Compound	Symmetry	Functional	Average volume per atom [Å³ per atom]
HfZrTi2O8	C222, No. 21	DFT-PBEsol	12.7